Simulation summary

1. BeCu2SnSe4 (space group C2): sX-LDA calculated energy band gap 1.25 eV
2. IrIn4 (space group Im-3m): TPSS volume 24.6 Å³/atom